| crystal | space group | case | method | remark | work function [eV] |
|---|---|---|---|---|---|
| orthorhombic IrY₃(100) | Pnma | 10.7 Å thick film | r²SCAN+SOC | - | 3.09 |
| rhombohedral RhPdSe₃(101̄0) | R3̄ | 7.3 Å thick film | N12 | - | 4.83 |
| orthorhombic MoV₃(001) | Cmcm | 6.4 Å thick film | DFT-HSE06 | - | 4.94 |
| tetragonal RuCr₃(110) | P4/mmm | 6.0 Å thick film | DFT-PBEsol | doubtful | 5.02 |
| tetragonal AlZnCuPd(110) | P4mm | 12.9 Å thick film | DFT-HSE06 | - | 4.69 |
| Nb₂CSe₂ | - | P substituting for C in a sheet, sublattice concentration 1/9 | DFT-r2SCAN | - | 5.15 |
| Ca2LaCu | P4mm | (110) surface, 5.1 Å film | HISS+SOC | - | 2.78 |
| tetragonal AgPd₂V(110) | P4/mmm | 7.8 Å thick film | DFT-PBEsol | - | 4.66 |
| cubic Pd₁₂Mo(001) | Im3̄ | 3.7 Å thick film | WC | - | 4.74 |
| tetragonal Ga₂BaGe₂(100) | I4/mmm | 17.8 Å thick film | WC | - | 3.70 |
| CoTe | P4/nmm | sheet, 4 layers | TASK | - | 3.90 |
| Al₂Cu₄Ag | - | film with its surfaces parallel to the (100) planes, approximately 8 Å thick, indexed in the ordered unit cell, with Ir on the outermost Ag sites | DFT-HSE06 | - | 4.32 |